First-principles data

According to DFT-HSE06, F$_{4}$Lu$_{3}$S$_{4}$Sc [I4mm] has a cell volume per atom of 15.0 Å3/atom.
At the DFT-PBEsol level, B2 OSr shows a compression modulus of 100 GPa. Experiment gives OSr (Fm-3m) a bulk modulus of 90.6 GPa (isothermal, powder XRD compression).
At the OFR2 level, Al$_{3}$Ni$_{2}$Pd [P4/mmm] shows a cell volume per atom of 12.5 Å3/atom.
According to DFT-PBEsol, MgPtP [P-6m2] has a ΔH$_{f}$ of -0.67 eV atom⁻¹.
According to DFT (LDA), Cd$_{2}$HgTe$_{4}$Zn [Pmm2] has a minimum optical phonon frequency ω$_{min}$ at the Γ point (imaginary modes negative) of 23.91 cm^-1.
At the rMS-RPBEl level, Br$_{6}$CsHgLa [P312] (at a pressure of 1 GPa) shows a cell volume per atom of 43.1 Å3/atom.
At the DFT-HSE06 level, Gd$_{3}$OSc [Pm-3m] (+2.4% (001) biaxial strain) (remark: not the ground state) shows a calculated energy gap of 0.00 eV.
At the DFT-PBEsol level, Cd$_{4}$HgSTe$_{4}$ [R3m] (-0.8% (0001) biaxial strain) shows an E$_{strained}$ − E$_{unstrained}$ of 0.974 meV per atom and an average in-plane stress (σ$_{xx}$ + σ$_{yy}$)/2 (tensile > 0) of -0.607 GPa.
At the SevenNet-l3i5 (machine-learned potential) level, AlAsS$_{3}$Se [P1] shows a ΔH$_{f}$ of -0.39 eV atom⁻¹.
At the rVV10 level, HgCN2 [P21/c] (-1.2% uniaxial strain along [001]) shows a minimum optical phonon frequency ω$_{min}$ at the Γ point (imaginary modes negative) of 30.76 cm^-1.
According to DFT-PBEsol, Ag$_{4}$KNb$_{2}$S$_{8}$Tl [Pm] has a mass density of 4.327 g/cc, an average nearest-neighbor distance of 2.462 Å, a length of lattice vector a of 5.868 Å, a length of lattice vector b of 8.209 Å, a c-axis length of 9.132 Å and a lattice angle β of the conventional cell of 102.9 deg.
According to DFT-PBEsol, MgO [P3m1] (+3.6% [1-100]/[11-20] shear strain) has an E$_{strained}$ − E$_{unstrained}$ of 2.089 meV per atom and a shear stress τ of 1.558 GPa.
According to DFT-PBEsol, Mg$_{2}$Y$_{3}$Zn [P-3m1] has a near-Fermi-level density of states (DOS, window half-width ≈ 0.2 eV) of 1.172 states/eV per atom, a Hill shear modulus of 25.28 GPa, a VRH Young's modulus of 64.68 GPa, a c$_{11}$ of 94.28 GPa, a c$_{12}$ of 32.49 GPa and a c$_{13}$ of 20.41 GPa.
At the PBEsol+DMFT level, VAu3 [P4/mmm] (remark: not the ground state) shows a maximum long-time d-shell magnetic moment in the paramagnetic phase of 1.681 Bohr magnetons, a largest instantaneous d-shell magnetic moment of 2.486 Bohr magnetons and a quasi-particle mass in units of the bare band mass of 2.687.
At the DFT-HSE06 level, AgTi [Pm-3m] shows a near-Fermi-level density of states (DOS, window half-width ≈ 0.2 eV) of 0.555 states/eV per atom, a spin polarization ratio near the Fermi energy of -1.26 % and a maximum local spin moment of 1.106 Bohr magnetons.
According to r2SCAN+rVV10, AlInLa$_{2}$O$_{6}$ [P2$_{1}$/c] has a ΔH$_{f}$ of -3.24 eV atom⁻¹.
At the DFT-HSE06 level, Hg$_{2}$Mg$_{3}$S$_{6}$Zn [P3m1] (remark: without LO-TO splitting) shows a top zone-centre optical mode of 399 cm^-1.
At the DFT-PBEsol level, AuNi$_{4}$Sn$_{3}$ [P4/mmm] shows a ΔH$_{f}$ of -0.10 eV atom⁻¹.
At the DFT-HSE06 level, F$_{6}$TiZn [Fm-3m] (remark: doubtful) shows an effective mass of electrons of 7.29 m_0.
At the DFT-r2SCAN level, Nb$_{2}$O$_{12}$Sc$_{5}$ [C2/m] (-0.5% (100) biaxial strain) (remark: without LO-TO splitting) shows a top zone-centre optical mode of 793 cm^-1.
At the DFT-r2SCAN level, AlFe$_{2}$Si [P4/mmm] (-2.4% (100) biaxial strain) shows a c-axis length of 5.451 Å, a mass density of 6.619 g/cc, an average nearest-neighbor distance of 2.366 Å, a minimum first-shell coordination distance d$_{min}$ of Al of 2.432 Å, a longest Al bond length in the first coordination shell of 2.832 Å and an ε$_{zz}$ (z normal to the (100) plane) of 2.005 %.
At the MS1 level, Ca4Te3O [Pm-3m] shows a ΔH$_{f}$ of -1.65 eV atom⁻¹.
According to PBEsol+D3(BJ), CdK$_{2}$Se$_{4}$Si [I-4] has a calculated min. direct gap of 1.972 eV.
According to optB88-vdW, As$_{2}$Cd$_{3}$PRbZn [Pmm2] has a cell volume per atom of 25.4 Å3/atom.
According to DFT-HSE06, AsBe$_{2}$P$_{3}$Si$_{2}$ [C2] has a calculated min. direct gap of 1.816 eV.
At the rVV10 level, SOF2 [P1] shows a minimum optical phonon frequency ω$_{min}$ at the Γ point (imaginary modes negative) of 66.50 cm^-1.
At the HSE12s level, Y6InBiO2 [Fm-3m] shows a compression modulus of 85 GPa.
At the SCAN+rVV10 level, AuTa [Cmme] (at a pressure of 5 GPa) shows a near-Fermi-level density of states (DOS, window half-width ≈ 0.2 eV) of 0.639 states/eV per atom and a mean Fermi velocity ⟨v$_{F}$⟩ of 5.195 10⁵ m/s.
According to PBEsol0, GaN$_{4}$Sc$_{3}$ [Pmmm] (ε$_{biax}$ = +2.4% in the (010) plane, all other strains zero) has a calculated min. direct gap of 2.201 eV.
At the PET-MAD-S 1.6 (machine-learned potential) level, AlGaNP [Pmc2$_{1}$] (at a pressure of 9 GPa) shows a cell volume per atom of 14.2 Å3/atom.
At the DFT-r2SCAN level, GeO$_{8}$Si$_{2}$Sn [Cmm2] (remark: without LO-TO splitting) shows a top zone-centre optical mode of 896 cm^-1.
At the DFT-PBEsol level, Y4AsP2Se [P2/m] (+1.5% biaxial strain in the (001) plane) shows a cell volume per atom of 23.1 Å3/atom.